First-principles data

Task: estimate the HSE06 ΔSCF on r²SCAN+rVV10 geometries result for a surface Zn atom (bonded to O and 2 F, and to 2 F of the adsorbate; 2.7 Å below the adsorbate-free surface's top heavy atom) beside reacted WF6 (split into F5W (on O and Zn) and F (on Zn)) on fluorinated wurtzite ZnO(10-10), with 11.9 F per nm² (coverage 0.75 per nm²) (remark: its lab check passed, but had no case like this; the surface is metastable, as it has a lower form; other products may be lower).
Answer: Zn 2p3/2 BE shift from the substrate signal 1.23 eV